formula, symmetry, case, functional, remark, result
reaction Rh(CH2CHCHCH2)(Cp)* → Rh(CH2CHCHCH)(Cp)* + H* on Rh(111) precovered with 7.6 CO per nm², -, 1.57 nm² cell, RPBE//rev-vdW-DF2, "an adsorbate's ring lies on the surface, and has nearly left its metal; only an estimate, as no saddle converged; the reactant is unbound in this method, so this means little", "ETS − EIS, with the adsorbed reactant as initial state 0.99 eV"
the reaction CH2CHC* → CHCHC* + H* on Pt(111), -, -, harmonic transition-state theory on rev-vdW-DF2, this method missed its lab check on barriers, "log10(kf/s⁻¹) at 200 °C 3.1; log10(kf/s⁻¹) at 300 °C 4.9; log10(kf/s⁻¹) at 400 °C 6.2; common logarithm of the rate constant of the back reaction in s⁻¹ per site, at 300 °C and unit coverages 6.7"
wurtzite aluminum nitride, "P63mc, no. 186", "Pt atom occupying an Al lattice site, charge -2, spin 1/2, about C1 symmetry, nucleus: N with 3 Al at 1.80 to 1.84 Å and 1 Pt at 2.06 Å, 2.06 Å from the atom with the most spin", DD-PBE0 on HSE06 geometries, -, ¹⁴N Fermi contact hyperfine constant 0.03 MHz; axial part b of the ¹⁴N hyperfine interaction (A∥ = a_iso + 2b) 4.41 MHz; CQ(¹⁴N) 1.70 MHz; Voronoi spin population of the atom 0.068 electrons
beta-silicon nitride, -, "Al–Mg complex (Al_Si–Mg_Si), charge 0, spin 1/2, about C1 symmetry, nucleus: Al with 4 N at 1.79 to 1.96 Å, part of the defect, 4.65 Å from the atom with the most spin", r²SCAN on HSE06 geometries, the isotropic part lacks core polarization, isotropic ²⁷Al HFCC -1.38 MHz; ²⁷Al anisotropic hyperfine constant b (A∥ = a + 2b) 0.15 MHz
"Sb-substituted 2H-MoTe2 (P63/mmc, 2.08% of Te replaced, N_Sb = 5.4×10²⁰ cm⁻³)", -, "bulk layered crystal, periodic array of neutral dopants, at the undoped r2SCAN+rVV10 lattice, no spin-orbit coupling", LAK on r²SCAN+rVV10 geometries, not checked against measurements; the sampled k-points may miss some valleys, EV − EF 0.082 eV; EC − EF 0.961 eV
"Ca,Mo-codoped polar orthorhombic ZrO2 (Pca2₁) with 6.25% Ca and 6.25% Mo on the cation sites", -, "stress-free, one quasi-random Zr28Ca2Mo2O64 cell", DFT-LDA, not checked against measurements, a-axis length 5.211 Å; cell length b 5.020 Å; c lattice parameter 5.040 Å
bulk ZnSe (F-43m) in which 3.12% of the selenium sites are occupied by arsenic (impurity density 6.9×10²⁰ cm⁻³), -, "periodic array of neutral dopants, at the undoped r2SCAN lattice, no spin-orbit coupling", LAK on r²SCAN geometries, the same calculation in HSE06 missed its lab check, absorption-edge blueshift 0.056 eV
ordered Ga0.25Al0.75P, "P-43m, no. 215", "Ni atom occupying a Ga lattice site, an ordered alloy", hybrid DFT (HSE06), this method missed its lab check on levels, emission bandwidth at 300 K for electron capture by a center of charge 0 0.27 eV
amorphous CaMgSi2O6, -, "reaction Ca-O + NH3 → Ca-NH2 + H-O of one molecule with one Ca-O bond, at one 2.31 Å bond picked for a low transition state and for a low product, with the attacked Ca bonded to 6 O, and the leaving O to 1 Si and 2 Ca at angles of 108° and 132° to the bond", r²SCAN+rVV10, "barely checked against measurements; a learned potential made the glass; other bonds change too; probably about 0.2 eV too low, to judge by coupled cluster on molecules; the search is unsure in glasses with a metal; the attacked bond doesn't fully break", relative TS energy ΔETS (w.r.t. the gas-phase reactant and guest-free glass) 0.60 eV
amorphous SiO2 bearing 4.1 OH groups per square nanometer, -, "surface O atom (bonded to Si, and to P of the adsorbate; 0.6 Å below the adsorbate-free surface's top heavy atom; one of 2 alike) beside the adsorbed product of the step O-H* + O-POCl2* → (O)2POCl* + HCl (earlier: POCl3 binds at O-H and loses Cl as HCl), coverage 0.69 per nm²", HSE06 ΔSCF on r²SCAN+rVV10 geometries, "its lab check passed, but had no case like this; one small patch, and a learned potential made the glass; the surface is metastable, as it has a lower form; the product may have lower forms", "O 1s core-level binding energy (CLBE, from the surface's pre-adsorption vacuum level, aligned to one measured peak) 539.33 eV; O 1s chemical shift referenced to the substrate's own O 1s line 1.16 eV"
tungsten (W), "Pm-3n, no. 223", "Rh at a substitutional site, the lowest of the inequivalent sites", optB86b-vdW on r²SCAN geometries, not checked against measurements, solution energy of Rh relative to bulk Rh -0.11 eV
wurtzite gallium nitride, "P63mc, no. 186", "Li–Li complex (Li_Ga–Li_i), in its lowest form at each charge", DD-r²SCAN, not checked against measurements, "trap level Et − Ev (1+/0) 0.52 eV; dε(+1/0)/dP, referenced to the VBM -9 meV/GPa; shift per unit pressure of the (+1/0) trap depth measured from the conduction band edge, EC − ET 47 meV/GPa"
beta-Ga2O3, C2/m, "N on O's site next to N on O's site, charge +2, at a 3-fold site of O, Ci symmetry, local vibrational mode: the only one, mainly a stretch of N-N", RPBE at r²SCAN's lattice, "its lab check passed, but had no case like this", harmonic frequency 1522 cm-1
SiO2 on a Si(001) substrate (model #2), -, "Si dangling bond (backed by three Si, a centre of the Pb family) with added H near the interface, 1.1 Å into the Si from interface 1", hybrid DFT (HSE06), one site in one model; a lower structure may be missing; this method missed its lab check, "E_bind of H (isolated-atom reference, positive = stable against loss of the atom), same charge 0 with and without the atom 3.34 eV; BE relative to gas-phase atomic H (EF − EV = 0 in Si, positive = favorable binding) 3.34 eV; H detachment energy to a free atom (electron chemical potential at Si midgap, positive if bound) 3.34 eV; H detachment energy to a free atom (electron chemical potential at the Si conduction band bottom, positive if bound) 3.21 eV"
reaction Mo(CH2CHCH2)Cp(CO)2* → MoCp(CO)2* + CH2CHCH2* on Mo(321), -, -, harmonic transition-state theory on optB88-vdW//rev-vdW-DF2, the same calculation in rev-vdW-DF2 missed its lab check on barriers; DFT didn't follow the whole path, "common logarithm of the rate constant of the back reaction in s⁻¹ per site, at 300 °C and unit coverages -3.3"
Zn adatom on a freestanding 2H-WS2 monolayer, -, -, dielectric-dependent range-separated hybrid r²SCAN, such values missed their lab check, trap level Et − Ev (1+/0) 0.48 eV; trap depth Ec − Et (1+/0) 2.45 eV; (+1/0) transition level referenced to vacuum -5.95 eV
amorphous In-Zn-O with In:Zn = 1:1, -, "In atom (bonded to 4 O; to 5 O without the defect; 1.94 Å from the defect) at an O vacancy (charge +2; the missing O was bonded to 1 In and 3 Zn; nearest metals In at 1.9 Å, Zn at 2.2 Å, Zn at 2.6 Å, Zn at 3.0 Å and Zn at 3.3 Å)", HSE06 on r²SCAN geometries, "such values missed their lab check, which had only other elements; a learned potential made the glass; includes a lasting rearrangement of the glass", indium-115 quadrupolar coupling C_Q 356 MHz
hexagonal La2O3, P-3m1, "Ni on La's site, charge -2, spin 1/2, about C1 symmetry, nucleus: Ni with 3 O at 1.94 to 2.10 Å and 2 La at 3.00 to 3.02 Å, part of the defect and with the most spin", hybrid DFT (HSE06), not checked against measurements, nickel-61 quadrupolar coupling constant CQ 49.1 MHz; EFG asymmetry parameter η 0.24
NH3(ads) → NH2(ads) + H(ads) on MeCp-covered Ru(0001) (1.9 MeCp/nm²), -, 1.59 nm² cell, r²SCAN+rVV10//rev-vdW-DF2, the same calculation in rev-vdW-DF2 missed its lab check on clean surfaces' barriers; any barrier to entering the layer is left out, transition-state energy referenced to the vapor-phase reactant 0.16 eV
bulk MgO crystal, Fm-3m, etch reaction MgO(s) + 2 HCl(g) + THF(g) → MgCl2(THF)(g) + H2O(g), HSE06-D3(BJ)//r²SCAN+rVV10, only r2SCAN+rVV10 has a lab check's verdict, "overall reaction energy, normalised to the number of atoms removed 0.33 eV"
"P-doped SnO2 (P42/mnm, 2.08% of Sn sites substituted, 5.7×10²⁰ cm⁻³)", -, "periodic array of neutral dopants, at the undoped r2SCAN lattice, no spin-orbit coupling", TASK on r²SCAN geometries, the same calculation in HSE06 missed its lab check, "optical effective mass along the c axis (undoped host, rigid bands, same electron concentration) 0.317 m_e; optical effective mass normal to c of the undoped host at the same electron density in the rigid-band approximation 0.383 m_e"
aluminum antimonide (AlSb), "F-43m, no. 216", "struck Al lattice atom, bonded to 4 Sb, 144-atom cell at 0 K, kicked along [-1 0.15 0.55], 46° from pointing at a bonded neighbour, on a line that passes 1.2 Å from the Sb atom 5.0 Å ahead, one trajectory after a recoil of 20.6 eV", r²SCAN molecular dynamics, -, potential energy relative to the perfect crystal at 404.51 fs 13.96 eV; potential energy relative to the perfect crystal at 607.51 fs 12.27 eV; potential energy relative to the perfect crystal at 911.2 fs 11.25 eV; potential energy relative to the perfect crystal at 1369.18 fs 8.68 eV
borosilicate glass with four B to 15 Si (modelled as Si30B8O72), -, "reaction Si-O + H2 → Si-H + H-O of one molecule with one Si-O bond, at one 1.63 Å bond picked as typical, with the attacked Si bonded to 4 O, and the leaving O to 2 Si at an angle of 124° to the bond", rev-vdW-DF2 on r²SCAN+rVV10 geometries, "barely checked against measurements; the glass is a bond-switching model; probably about 0.2 eV too low, to judge by coupled cluster on molecules", relative TS energy ΔETS (w.r.t. the gas-phase reactant and guest-free glass) 2.59 eV; E_act with respect to the molecule's most favorable state next to the bond 2.71 eV
GaF3(01-12) with a single GaF3 unit added, -, "reaction Ga* + 3 F* + HBr(g) → GaF2Br(g) + HF(g) at the added Ga atom (originally bonded to 6 F), 2.01 nm² cell", r²SCAN+rVV10, this method missed its lab check on which materials etch, "overall reaction energy, normalised to the number of atoms removed 2.43 eV"
non-crystalline Ta2O5, -, "one Kr atom, at one cell's lowest site, centred 2.81 Å from the nearest atom of the undisturbed glass, closest contact Kr to O 2.96 Å", rev-vdW-DF2 on r²SCAN+rVV10 geometries, not checked against measurements; a learned potential made the glass, energy of solution from the gas phase (negative if energetically favourable) 0.27 eV
"aqueous [WO2Cl(OH)(H2O)2]/[WOCl(OH)2(H2O)2] couple, [WO2Cl(OH)(H2O)2] + H⁺ + e⁻ ⇌ [WOCl(OH)2(H2O)2]", -, -, PBE0-D3(BJ)/SMD//B3LYP-D4 with no outer waters, the same calculation in ωB97M-V/SMD missed its lab check; the method's mean absolute error on like measurements is 0.38 V, standard reduction potential vs. SHE -0.30 V
trinickel silicide (Ni3Si), "Pm-3m, no. 221", "one P atom captured by the Si monovacancy, P next to 12 Ni, including the vacancy's formation, P taken from P2 gas, removed Si referred to the pure element", PBEsol on rescaled r²SCAN geometries, not checked against measurements, solution energy E_sol excluding zero-point energy -0.53 eV; solution energy including r2SCAN zero-point energy -0.52 eV
zinc-blende gallium arsenide, -, "Mn atom occupying a Ga lattice site, charge 0, spin 2, about C3v symmetry, nucleus: As with 4 Ga at 2.45 to 2.46 Å, 6.2 Å from the atom with the most spin, mean of 3 alike", hybrid DFT (HSE06), the isotropic part lacks core polarization; in a test radical the isotropic part was over 25% off the all-electron value, isotropic part of the ⁷⁵As hyperfine interaction 3.21 MHz; ⁷⁵As dipolar hyperfine coupling A_dip (A∥ = A_iso + 2A_dip) -2.59 MHz
dissociation of adsorbed IrF6 into adsorbed IrF5 and adsorbed F on the Si-terminated (011) surface of IrSi (b < a < c setting) precovered with 7.6 Cl per nm², -, 1.57 nm² cell, RPBE//rev-vdW-DF2, "the barrier may be too high, as the path starts above the reactants' lowest state; the layer rearranges into a higher form than its reference, and a lower one may exist; any barrier to entering the layer is left out; the saddle is mainly another motion than the bond's breaking", transition-state energy referenced to the vapor-phase reactant -0.01 eV
hafnium oxide (HfO2), "Pca21, no. 29", "Si atom occupying a Hf lattice site, net spin 0 μB at charge 0 and 1 μB at charge -1, in a metastable form at charge 0", DD-r²SCAN, "the carrier changes its orbital on the way; from an extrapolated curve; such barriers missed their lab check, and real ones can be far lower", "classical electron-capture energy barrier from the crossing of the configuration-coordinate curves, initial charge 0 0.05 eV; Marcus-theory energy barrier to electron capture, initial charge 0 0.03 eV"
indium gallium zinc oxide (ZnInGaO4), "R3m, no. 160", "Pt atom occupying a Ga lattice site, ordered model, neutral, 1 unpaired electron, 1e20 defects/cm³, averaged over directions", r²SCAN + T-matrix and Boltzmann transport, "this method missed its lab check; leaves out scattering by the defect's spin or reorientation; the real, disordered material conducts heat much less well", κph at T = 200 K 23.5 W/(m·K); κph at T = 400 K 12.0 W/(m·K); κph at T = 600 K 8.13 W/(m·K)
interstitial Si near the interface of SiO2 on Si3N4, -, "4.9 Å into the amorphous SiO2 from interface 2, bonded to 3 O at charge +4, bonded to 1 O + 2 Si at charge -2", HISS, one site in one model; shallow levels aren't counted; includes a wider rearrangement of the stack; probably a metastable form; the defect moves or rebonds away from this site; its depth differs with its charge, energetically favored charge state with the Fermi level at the top of the valence band of amorphous Si3N4 4 e